Simulation summary

[hybrid DFT (HSE06)] Zn5Se3Cl4 (space group C2/m, no. 12): formation energy = -1.08 eV/atom
[DFT (r2SCAN)] WRhPt (space group Imm2, no. 44): density = 18.10 g/cm³, energy above competing phases = -4 meV/atom, cohesive energy = 6.67 eV/atom, states at Fermi level = 0.53 per eV per atom
[r2SCAN+rVV10] ZrP2O6S (space group I-42d, no. 122): bulk modulus = 80 GPa
[DFT (r2SCAN)] Rb3CuTiS4 (021) (space group C2221, no. 20): surface energy = 0.17 J/m2
[a learned potential, harmonic, on a structure that the potential relaxed and DFT didn't] Ta2P (space group P63/mmc): lowest optical phonon at Γ (negative if imaginary) by a learned potential = -39 cm⁻¹, highest phonon at Γ without the LO shift by a learned potential = 395 cm⁻¹, lowest phonon among the waves that double the cell (negative if imaginary) by a learned potential = -28 cm⁻¹, most imaginary phonon (negative, or 0 if there is none) by a learned potential = -39 cm⁻¹, top of the phonon spectrum by a learned potential = 399 cm⁻¹
[hybrid DFT (HSE06)] LiBiSe2 (space group I41/amd): calculated least direct gap = 0.99 eV
[DFT (r2SCAN)] V6CoGa (space group P4/mmm, no. 123): bulk modulus = 122 GPa
[r2SCAN, for the best-conducting or the mean polarisation] Mg4Hg2CdGa (space group I4/mcm, no. 140): energy of the lowest plasmon for the best-conducting or the mean polarisation = 10.42 eV
[hybrid DFT (HSE06)] GeWO4 (space group C2/m): calculated least direct gap = 1.60 eV
[r2SCAN+U] KMoO2 (space group R-3m, no. 166), temperature: 300 (remark: without scattering by spins): lattice thermal conductivity in its best direction at 300 K by the Boltzmann equation in r2SCAN+U = 16.13 W/(m K), mean lattice thermal conductivity with one isotope of each element at 300 K by the Boltzmann equation in r2SCAN+U = 13.48 W/(m K), lattice thermal conductivity along a at 300 K by the Boltzmann equation in r2SCAN+U = 16.13 W/(m K), lattice thermal conductivity along b at 300 K by the Boltzmann equation in r2SCAN+U = 16.13 W/(m K), lattice thermal conductivity along c at 300 K by the Boltzmann equation in r2SCAN+U = 6.52 W/(m K)
[DFT (r2SCAN)] K4MgBi2 (space group R-3m): net magnetic moment = 0.00 μB/atom
[DFT (r2SCAN)] ordered Ga0.5Al0.5F3 (10-14) (space group R-3, no. 148): surface energy = 1.04 J/m2
[DFT (r2SCAN)] Fe2NiPd (space group P4/mmm, no. 123): shear modulus = 76 GPa, Young's modulus = 201 GPa
[Boltzmann equation in PET-MAD, on a structure that the potential relaxed and DFT didn't] ZnBeSe2 (space group I-42d, no. 122), temperature: 300: mean lattice thermal conductivity at 300 K by the Boltzmann equation in a learned potential = 18.39 W/(m K), lattice thermal conductivity in its best direction at 300 K by the Boltzmann equation in a learned potential = 18.70 W/(m K), lattice thermal conductivity in its worst direction at 300 K by the Boltzmann equation in a learned potential = 17.78 W/(m K), ratio of the best direction's lattice thermal conductivity to the worst's at 300 K by the Boltzmann equation in a learned potential = 1.05, mean lattice thermal conductivity with one isotope of each element at 300 K by the Boltzmann equation in a learned potential = 19.90 W/(m K), mean width of the phonons, as a share of their frequency, at 300 K by the Boltzmann equation in a learned potential = 0.51 %
[time-dependent LDA] W5B4C3 (space group P-6m2, no. 187): main peak of electron energy loss by TDDFT = 27.2 eV
[hybrid DFT (HSE06)] ScNb3O6 (space group P6322, no. 182): static dielectric constant = 14.2
[Boltzmann equation in r2SCAN] LaBi3Ge3Se9S3 (space group R3c, no. 161): share of the lattice thermal conductivity that is tunnelling between modes in r2SCAN at 300 K = 41 %, ratio of the best direction's lattice thermal conductivity to the worst's at 300 K by the Boltzmann equation in r2SCAN = 1.01, lattice thermal conductivity in its worst direction at 300 K by the Boltzmann equation in r2SCAN = 0.39 W/(m K), mean width of the phonons, as a share of their frequency, in r2SCAN at 300 K = 3.7 %, mean lattice thermal conductivity at 300 K by the Boltzmann equation in r2SCAN = 0.39 W/(m K)
[DFT (r2SCAN)] Ag3Hg2In (space group P2/c, no. 13): density = 11.77 g/cm³, energy above competing phases = 54 meV/atom, cohesive energy = 1.97 eV/atom, states at Fermi level = 0.28 per eV per atom
[DFT (r2SCAN)] PdPo7O16 (space group P1, no. 1): lattice thermal conductivity along a at 300 K by the Boltzmann equation in r2SCAN = 1.64 W/(m K), lattice thermal conductivity along b at 300 K by the Boltzmann equation in r2SCAN = 1.88 W/(m K), lattice thermal conductivity along c at 300 K by the Boltzmann equation in r2SCAN = 1.43 W/(m K), free path beyond which half of the heat is carried at 300 K by the Boltzmann equation in r2SCAN = 12.3 nm, mean lattice thermal conductivity with one isotope of each element at 300 K by the Boltzmann equation in r2SCAN = 1.65 W/(m K), share of the heat-carrying phonons' scattering that is by four-phonon collisions at 300 K by the Boltzmann equation in r2SCAN = 13.0 %
[DFT (r2SCAN)] La3Th4N7 (space group R3): density = 9.63 g/cm³, energy above competing phases = 9 meV/atom, cohesive energy = 6.63 eV/atom, states at Fermi level = 0.35 per eV per atom
[hybrid DFT (HSE06)] CuInSiTe4 (space group I-4, no. 82): calculated least direct gap = 1.82 eV
[r2SCAN+rVV10] TlSe-type TlInS2 (space group I4/mcm): net magnetic moment = 0.00 μB/atom
[r2SCAN+U] SrBiFeTiO6 (space group Pc): volume = 12.3 Å³/atom
[DFT (r2SCAN)] SrBe4ZrO7 (space group P63mc, no. 186): calculated band gap = 5.41 eV